formula & symmetry & method & result & measured \\
\hline
Li5SiN3 & C2/c & r2SCAN & energy above hull 102 meV/atom; cohesive energy 3.79 eV/atom; density 2.28 g/cm³ & Li5SiN3 (cubic, Ia-3): density 2.21 g/cm³ (X-ray) \\
Ra2PtH6 & Cmce & r2SCAN & volume 15.8 Å³/atom & - \\
ZnVY₂N & #123 & r2SCAN & field gradient Vzz (Zn) -0.02 ×10²¹ V/m²; field gradient Vzz (N) -3.41 ×10²¹ V/m²; field gradient's asymmetry (N) 0.00; quadrupole coupling size (N) 1.69 MHz; highest NQR line (N) 1.26 MHz & - \\
La2NiAl6Si4 & R-3m & r2SCAN & interband ε2 (0.5 eV) 20; interband ε2 (0.75 eV) 25; interband ε2 (1 eV) 19; interband ε2 (1.25 eV) 16; interband ε2 (1.5 eV) 18; interband ε2 (2 eV) 18 & - \\
Pd₆MnTi & #123 & r2SCAN & shear modulus 65.6 GPa; Young's modulus 175 GPa; Poisson ratio 0.33; density 10.4 g/cm³; hydrostatic bulk modulus 175 GPa; universal anisotropy index 1.5 & - \\
PdGe₂ & #64 & r2SCAN & volume 17.4 Å³/atom & - \\
sodium pentasulfide (Na₂S₅) & #62 & r2SCAN & gap slope with pressure -23.6 meV/GPa; calculated gap slope with log volume 0.46 eV; calculated least direct gap slope with log volume 0.41 eV; hydrostatic bulk modulus 19.7 GPa & - \\
CCTO (calcium copper titanate) & - & r2SCAN & bulk over shear modulus 1.86; longitudinal sound speed 8.80 km/s; transverse sound speed 4.92 km/s; mean sound speed 5.48 km/s; Debye temperature 755 K; minimum lattice thermal conductivity 2.2 W/(m K) & - \\
Sr2Mg2Au & C2/c & r2SCAN & width of hyperbolic range 0.00 eV; mean interband ε2 from 800 to 2500 nm 37 & - \\
BiSr₃As & #59 & r2SCAN+rVV10 & hydrostatic bulk modulus 34.3 GPa & - \\
lepidocrocite (iron oxyhydroxide) & #63 & r2SCAN+U shifted to the HSE06 gap & refractive index at 589 nm (along a) 2.12; refractive index at 589 nm (along b) 2.09; refractive index at 589 nm (along c) 2.43 & refractive index 2.2 (lepidocrocite (γ), at 589 nm, single value) \\
triclinic bismuth tantalate & - & r2SCAN shifted to the HSE06 gap & onset of direct absorption at 1 per μm 4.45 eV; calculated onset above band gap 0.25 eV; onset of direct absorption at 10 per μm 4.76 eV; direct absorption at 589 nm 0.00 per μm; efficiency of an ideal solar cell 0.5 μm thick by direct absorption 0.0 % & - \\
LaMg2Ni2 & C2/m & r2SCAN & width of hyperbolic range 0.00 eV; mean interband ε2 from 800 to 2500 nm 36 & - \\
arsenic pentafluoride (AsF₅) & #87 & r2SCAN+rVV10 & electron density of states mass 0.98 m_e; effective density of conduction states at 300 K 2.4e+19 per cm³; hole mass 34 m_e; hole density of states mass 43 m_e; effective density of valence states at 300 K 7.1e+21 per cm³; distance to the next valence band 0.39 eV & - \\
C₂₂H₂₈Cd₃N₂O₁₄P₂ & #2 & r2SCAN+rVV10 & elastic constant (C11) 65.1 GPa; elastic constant (C12) 38.7 GPa; elastic constant (C13) 27.0 GPa; elastic constant (C22) 53.3 GPa; elastic constant (C23) 19.7 GPa; elastic constant (C33) 38.1 GPa & - \\
gamma-germanium telluride & #62 & r2SCAN+rVV10 & electrons per atom (filled shells, Ge 4s) 1.9; band centre from the valence band top (filled shells, Ge 4s) -7.65 eV; electrons per atom (filled shells, Ge 4p) 2.2; electrons per atom (filled shells, Te 5s) 1.8; band centre from the valence band top (filled shells, Te 5s) -11.60 eV; electrons per atom (filled shells, Te 5p) 4.1 & - \\
MgCeTlCl₆ & #163 & r2SCAN+U & magnetic moment 0.11 μB/atom & - \\
sodium cobalt carbonophosphate (Na₃Co(CO₃)(PO₄)) & #4 & r2SCAN+U & magnetic moment 0.00 μB/atom & - \\
Au₂GdO₄ & #15 & r2SCAN & distance to the next valence band of its spin 0.00 eV & - \\
PaLiPN & #129 & r2SCAN & field gradient Vzz (N) 0.24 ×10²¹ V/m²; field gradient's asymmetry (N) 0.00; quadrupole coupling size (N) 0.118 MHz; highest NQR line (N) 0.088 MHz & - \\
SnRh₄Sc₅ & #123 & r2SCAN & wavelength (dip in reflectance) 390 nm; reflectance (dip in reflectance) 37 % & - \\
Pt₃CaSi & #107 & r2SCAN & formation energy -1.02 eV/atom & - \\
GaCuLaGe₂ & #119 & r2SCAN & absorption of a small sphere in water (400 to 700 nm) 12 μm²/μm³; absorption of a small sphere in water (700 to 1350 nm) 4.8 μm²/μm³ & - \\
MgKI₂Cl & #11 & r2SCAN+rVV10 & mean Bader charge (K) 0.85 e; mean Bader charge (Mg) 1.70 e; mean Bader charge (I) -0.84 e; mean Bader charge (Cl) -0.87 e & - \\